compound	space group	theory	magnetic moment per atom [μB/atom]
Ni2TaGa	Fm-3m	DFT (PBE)	0.00
cubic Rb2SiH6	Fm-3m	r2SCAN meta-GGA	0.00
tetragonal intermetallic Cs2CaAuBi	P4/nmm	DFT (PBE)	0.00
trigonal silver bismuth selenide Ag2BiSe2	P-3m1	r2SCAN meta-GGA	0.00
tetragonal lithium vanadium oxide LiV3O4	I4/mmm	r2SCAN meta-GGA	0.00
orthorhombic Tl3Ge2F11	Immm	r2SCAN meta-GGA	0.00
MnBr2	C2/m	r2SCAN+U	0.56
monoclinic calcium ytterbium tantalum oxide Ca2YbTaO6	P2_1/c	r2SCAN meta-GGA	0.00